DFT results

1. dried a-SiO2 with strained, exposed Si sites and 1.4 free OH/nm², SiH3Cl adsorbed, 1.45 nm² cell, gas at 10 Pa: transition-state theory on ωB97M-V//r2SCAN+rVV10 (remark: not checked against measurements; one patch of a glass that a learned potential made; the slab has a lower form) log10 of the equilibrium site occupancy (fraction of sites) by the intact molecule at 250 °C, neglecting reactions -7.2
2. clean ruthenium (0001) surface, HfCl4 adsorbed on a full inhibitor layer of 1,3-dimethylimidazol-2-ylidene (bound by IMe → C5H7N2* + ½ H2; 3.8 per nm²), 1.57 nm² cell, gas at 10 Pa: transition-state theory on optB88-vdW//r2SCAN+rVV10 (remark: not checked against measurements; with estimated vibrations) log10 of the equilibrium site occupancy (fraction of sites) by the intact molecule at 250 °C, neglecting reactions -7.4
3. amorphous Si3N4 with 4.3 NH2 and 4.3 NH per nm², carrying the product of N-H* + Ru(EtCp)2 → N-Ru(EtCp)* + EtCpH, H2 adsorbed, 1.16 nm² cell, gas at 10 Pa: transition-state theory on rev-vdW-DF2//r2SCAN+rVV10 (remark: not checked against measurements; one patch of a glass that a learned potential made; the precursor's own reaction is doubtful; the slab has a lower form) log10 of the equilibrium site occupancy (fraction of sites) by the intact molecule at 250 °C, neglecting reactions -7.7
4. clean tungsten (110) surface, MoOF4 adsorbed on a full inhibitor layer of bis(dimethylamino)dimethylsilane (bound by SiMe2(NMe2)2 → SiC4H12N* + C2H6N*; 1.3 per nm²), less one molecule per cell,, 1.48 nm² cell, gas at 10 Pa: transition-state theory on rev-vdW-DF2//r2SCAN+rVV10 (remark: not checked against measurements; with estimated vibrations) log10 of the equilibrium site occupancy (fraction of sites) by the intact molecule at 400 °C, neglecting reactions 0.0